DFT results

* tetragonal SrMoO4(001) slab, 6.1 Å film: DFT-PBE ⟨d_NN⟩ 1.903 Å, distance between the top and bottom atomic planes of the slab 4.889 Å, minimum distance between any two atoms 1.759 Å